Calculated properties

La7Al (P4/mmm) / r2SCAN meta-GGA / energy of formation: -0.09 eV per atom
SrGeF (R-3m) / DD-r²SCANH with spin-orbit coupling / calculated band gap: 1.39 eV
KICl2 (Pbca) / r²SCAN+rVV10 / net moment: 0.00 μB per atom
Ba2IrH5 (Pmn21) / HSE06 with spin-orbit coupling / spin splitting at the conduction edge in HSE06: 46 meV / band gap with spin-orbit coupling in HSE06: 1.25 eV / share of the valence edge's spins on one axis in HSE06: 100 % / spin splitting at the valence edge in HSE06: 26 meV / Rashba coefficient of the valence edge in HSE06: 0.25 eV Å / excess of the least direct gap over the band gap with spin-orbit coupling in HSE06: 0.06 eV
Ca2MnAs2 (Cmc21) / r2SCAN meta-GGA / density: 3.88 g/cm³ / energy above competing phases: -25 meV/atom / cohesive energy: 3.80 eV/atom
MgBeBr4 (Cmcm) / HSE06 hybrid DFT / calculated least direct gap: 4.36 eV
ReTeS (F-43m) / r2SCAN meta-GGA / density: 8.83 g/cm³ / cohesive energy: 4.70 eV/atom
YbPdSn (Pnma) / r2SCAN meta-GGA / net moment: 0.00 μB per atom
Ca2MgN2 (Cmc21) / r²SCAN+rVV10 / density: 3.01 g/cm³ / energy above competing phases: 51 meV/atom / cohesive energy: 4.13 eV/atom
Li7NBr4 (Immm) / r²SCAN+rVV10 / quadrupole coupling of ⁷Li: 0.742 MHz
BaPd2Al5 (Immm), wavelength: 633, thickness: 10 / PBEsol, from the optical spectrum / plasma energy of the free electrons: 4.79 eV
theta-Al2O3 (C2/m) / HSE06 hybrid DFT / net moment: 0.00 μB per atom